Cl-covered Si(111), reaction H(g) + Cl* → HCl(g) (abstraction by a radical) at a surface Si atom, 1.15 nm² cell
functional: RPBE//r2SCAN+rVV10
remark: not checked against measurements
adsorption energy before reaction (negative if bound): 0.05 eV
reaction energy (from the separated reactants to the separated products): -0.83 eV
reaction energy (from the separated reactants to the adsorbed products, before desorption): -0.76 eV
desorption energy of the gaseous product: -0.07 eV

α-quartz SiO2(0001) with 9.7 geminal silanols per nm², etch step (*O)2SiF(OH) + HCl(g) → (*O)2SiClF + H2O(g) (HCl replacing OH), 1.44 nm² cell
functional: HSE06-D3(BJ)//r2SCAN+rVV10
remark: not checked against measurements
adsorption energy before reaction (negative if bound): -0.31 eV
reaction energy (from the separated reactants to the separated products): 0.58 eV
reaction energy (from the separated reactants to the adsorbed products, before desorption): 0.11 eV
desorption energy of the gaseous product: 0.47 eV

Ge(110) surface with its remaining dangling bonds terminated by H, reaction Ge2H6(g) → Ge2H5* + H* (dissociative adsorption) at two bonded surface atoms (bare Ge and bare Ge), 1.36 nm² surface cell
functional: r2SCAN+rVV10
remark: not checked against measurements
adsorption energy before reaction (negative if bound): -0.45 eV
reaction energy (from the separated reactants to the product): -1.83 eV

Si0.5Ge0.5(100)-(2×1), with one H on each dimer atom, etch step (*Ge)(*GeH)(*Si)SiH + H2O2(g) → (*Ge)(*Si)SiH(OH) + *GeH(OH) (H2O2 breaking the Si-Ge dimer bond), at a site where one Si atom starts bonded to H at 1.49, Si at 2.36, Ge at 2.40, Ge at 2.45 Å, 1.22 nm² cell
functional: rev-vdW-DF2//r2SCAN+rVV10
remark: not checked against measurements; one random arrangement of the alloy
adsorption energy before reaction (negative if bound): -0.22 eV
reaction energy (from the separated reactants to the product): -4.44 eV

2×2 Ga adatom structure of clean GaN(0001), reaction H2(g) → H* + H* (dissociative adsorption; H goes to the Ga adatom and H to the Ga rest atom) at an adatom and the nearest rest atom (bare Ga and bare Ga), 1.05 nm² surface cell
functional: rev-vdW-DF2//r2SCAN+rVV10
remark: not checked against measurements
adsorption energy before reaction (negative if bound): -0.11 eV
reaction energy (from the separated reactants to the product): -1.08 eV

β-Si3N4(0001) terminated with 6.0 NH2 and 6.0 NH groups per nm², reaction N-SiH2I* + N → N-SiHI* + NH (hydrogen abstraction by a radical; following N-H* + SiH2I2 → N-SiH2I* + HI; the grafted Si is bonded to one NH of the surface), 1.50 nm² supercell
functional: rev-vdW-DF2//r2SCAN+rVV10
remark: not checked against measurements; no other adsorption site was searched
adsorption energy before reaction (negative if bound): -0.13 eV

monolayer WS2, etch step Cl2(g) → Cl (held as an anion, near the surface but with no covalent bond to it) + Cl (on 1 S) (Cl2 breaking its Cl-Cl bond), 1.39 nm² surface cell
functional: rev-vdW-DF2//r2SCAN+rVV10
remark: not checked against measurements
adsorption energy before reaction (negative if bound): -0.26 eV
reaction energy (from the separated reactants to the product): 1.06 eV

pristine wurtzite ZnO(10-10), ligand transfer O* + BF3 → O-BF2* + F*, which hands F to a top Zn atom (originally bonded to 3 O), 1.34 nm² surface cell
functional: HSE06-D3(BJ)//r2SCAN+rVV10
remark: not checked against measurements
adsorption energy before reaction (negative if bound): -1.85 eV
reaction energy (from the separated reactants to the product): -1.37 eV

clean (111) surface of bixbyite In2O3, ligand transfer O* + SF4 → O-SF3* + F*, which hands F to a top In atom (originally bonded to 5 O), 1.78 nm² surface cell
functional: ωB97M-V//r2SCAN+rVV10
remark: not checked against measurements
adsorption energy before reaction (negative if bound): -0.86 eV

stepped 4H-SiC(000-1) surface with bilayer steps, H-terminated except at the reaction site, reaction SiH4(g) → SiH3* + H* (dissociative adsorption; SiH3 goes to the C atom and H to the Si atom) at an atom of a step's edge and a top atom bonded to it (bare Si and bare C), 2.62 nm² surface cell
functional: HSE06-D3(BJ)//r2SCAN+rVV10
remark: not checked against measurements
adsorption energy before reaction (negative if bound): -0.48 eV
reaction energy (from the separated reactants to the product): -3.30 eV

m-HfO2(-111) surface with mixed hydroxylation, 2.3 bridging and 2.3 terminal OH per nm², reaction O-H* + AlEt3 → O-AlEt2* + C2H6 (first ligand exchange), 1.31 nm² surface cell
functional: rev-vdW-DF2//r2SCAN+rVV10
remark: not checked against measurements
adsorption energy before reaction (negative if bound): -1.75 eV
reaction energy (from the separated reactants to the separated products, at the best site found): -3.29 eV

AlN(10-10) with full NH2 coverage of the surface Al sites and full H coverage of the surface N sites (one per site), reaction N-H* + TiCl4 → N-TiCl3* + HCl (first ligand exchange), 0.93 nm² surface cell
functional: RPBE//r2SCAN+rVV10
remark: not checked against measurements
adsorption energy before reaction (negative if bound): 0.03 eV

bare Al(111) surface, etch step HBr(g) → Br (on 1 Al) + H (on 3 Al) (HBr breaking its H-Br bond), 1.10 nm² surface cell
functional: RPBE//r2SCAN+rVV10
remark: not checked against measurements
adsorption energy before reaction (negative if bound): 0.00 eV
reaction energy (from the separated reactants to the product): -0.74 eV

Si(001)-2×1 with H background coverage around the reaction site and one Sn surface atom at the nearest like site not bonded to that site, reaction SiHCl3(g) → SiHCl2* + Cl* (dissociative adsorption) at the two atoms of one dimer (bare Si and bare Si), 2.36 nm² surface cell
functional: RPBE//r2SCAN+rVV10
remark: not checked against measurements
adsorption energy before reaction (negative if bound): 0.15 eV
reaction energy (from the separated reactants to the product): -1.57 eV

clean (110)-oriented InP surface, reaction PH2C(CH3)3(g) → PHC(CH3)3* + H* (dissociative adsorption; PHC(CH3)3 goes to the In atom and H to the P atom) at two bonded surface atoms (bare In and bare P), 1.47 nm² supercell
functional: r2SCAN+rVV10
remark: not checked against measurements
adsorption energy before reaction (negative if bound): -1.17 eV
reaction energy (from the separated reactants to the product): -0.89 eV